DFT results

wurtzite GaN in P63mc, Fe on Ga's site next to interstitial N, net spin 4 μB at charge 0 and 3 μB at charge -1 by DFT (r2SCAN) => mass-weighted displacement ΔQ between charge states 0 and -1 3.36 amu^½ Å, largest shift in atomic position between the relaxed 0 and -1 charge states 0.56 Å
α-quartz O2Si, As_Si–Al_Si center, M_tot = 0 μ_B at q = 0, M_tot = 1 μ_B at q = -1 by HISS (remark: one charge is never the lowest (negative U)) => mass-weighted displacement ΔQ between charge states 0 and -1 4.99 amu^½ Å, largest shift in atomic position between the relaxed 0 and -1 charge states 0.58 Å
baddeleyite-type HfO2, V_O–V_Hf center, O sublattice position coordinated by 3 Hf atoms, mean separation 2.08 Å, total spin magnetization 0 μB (charge state 0), 1 μB (charge state -1), metastable state of the 0 defect by hybrid DFT (HSE06) (remark: one charge is never the lowest (negative U)) => mass-weighted displacement ΔQ between charge states 0 and -1 5.70 amu^½ Å, largest shift in atomic position between the relaxed 0 and -1 charge states 0.92 Å
beta-N4Si3, V_N–Al_Si center, N site with Si coordination number 3 and average bond distance 1.73 Å, supercell moment 0 μB for charge 0, 1 μB for charge -1 by hybrid DFT (HSE06) => mass-weighted displacement ΔQ between charge states 0 and -1 2.59 amu^½ Å, largest shift in atomic position between the relaxed 0 and -1 charge states 0.33 Å
zinc-blende CdTe in F-43m, Os on Cd's site, net spin 1 μB at charge +1 and 2 μB at charge 0 by HISS (remark: the spin is unsure) => mass-weighted displacement ΔQ between charge states +1 and 0 5.32 amu^½ Å, largest shift in atomic position between the relaxed +1 and 0 charge states 0.20 Å
ordered Hf0.5Zr0.5O2 in Pc, no. 7, S_O center, O site, 2 Hf + 1 Zr neighbours at a mean 2.11 Å, net moment 1 μB at charge +3 and 0 μB at charge +2, metastable form at charge +2 by HISS (remark: one charge is never the lowest (negative U)) => mass-weighted displacement ΔQ between charge states +3 and +2 3.26 amu^½ Å, largest shift in atomic position between the relaxed +3 and +2 charge states 0.29 Å
4H-CSi, C_i–Sc_Si center, k configuration on the Si sublattice, M(q = -1) = 0 μ_B, M(q = -2) = 1 μ_B by hybrid DFT (HSE06) => mass-weighted displacement ΔQ between charge states -1 and -2 1.13 amu^½ Å, largest shift in atomic position between the relaxed -1 and -2 charge states 0.11 Å
GaInO4Zn in P2/m, no. 10, F_i–Sn_Ga center, ordered cation arrangement, net magnetization 1 μB (q = +1), 0 μB (q = 0) by DFT (r2SCAN) (remark: one charge would lose its carrier to a band) => mass-weighted displacement ΔQ between charge states +1 and 0 4.67 amu^½ Å, largest shift in atomic position between the relaxed +1 and 0 charge states 0.54 Å
Si, Se_Si–N_Si center, M_tot = 0 μ_B at q = +1, M_tot = 1 μ_B at q = 0 by HISS (remark: depends on the cell's size) => mass-weighted displacement ΔQ between charge states +1 and 0 0.48 amu^½ Å, largest shift in atomic position between the relaxed +1 and 0 charge states 0.03 Å
substitutional nitrogen (N_O) near the interface in an amorphous HfO2-on-InGa3Zn2O8 stack, both layers amorphous, within a-HfO2, 5.5 Å beyond interface 1, first shell of 4 Hf by hybrid DFT (HSE06) (remark: one site in one model; includes a wider rearrangement of the stack; this method missed its lab check; includes rebonding) => mass-weighted displacement ΔQ between charge states +2 and -1 21.5 amu^½ Å
alpha-Al2O3, Ta_i center, N↑ − N↓ equivalent to 2 μB at q = -1 and 1 μB at q = -2, higher-lying local minimum at q = -2 by DD-r2SCAN (remark: one charge is never the lowest (negative U); the spin is unsure) => mass-weighted displacement ΔQ between charge states -1 and -2 1.67 amu^½ Å, largest shift in atomic position between the relaxed -1 and -2 charge states 0.13 Å
TeZn, H_i center, M_tot = 1 μ_B at q = 0, M_tot = 0 μ_B at q = -1 by HISS (remark: one charge is never the lowest (negative U)) => mass-weighted displacement ΔQ between charge states 0 and -1 14.45 amu^½ Å, largest shift in atomic position between the relaxed 0 and -1 charge states 2.40 Å
wurtzite ZnO in P63mc, C on O's site, net spin 1 μB at charge +3 and 0 μB at charge +2, in a metastable form at charge +3 by DD-r2SCAN (remark: one charge is never the lowest (negative U)) => mass-weighted displacement ΔQ between charge states +3 and +2 6.26 amu^½ Å, largest shift in atomic position between the relaxed +3 and +2 charge states 0.37 Å
N replacing O near the interface between an Al2O3 overlayer and Al0.25Ga0.75N(0001), interface 1, Al0.25Ga0.75N (0001) (Ga face)/amorphous Al2O3, d = 2.8 Å into the Al2O3, site bonded to 4 Al atoms by hybrid DFT (HSE06) (remark: one site in one model; the glass itself may hold the carrier; this method missed its lab check; includes rebonding) => mass-weighted displacement ΔQ between charge states +3 and +2 5.7 amu^½ Å
AlN, Tc_Al center, N↑ − N↓ equivalent to 4 μB at q = 0 and 5 μB at q = -1, higher-lying local minimum at q = 0 by DFT (r2SCAN) => mass-weighted displacement ΔQ between charge states 0 and -1 2.06 amu^½ Å, largest shift in atomic position between the relaxed 0 and -1 charge states 0.26 Å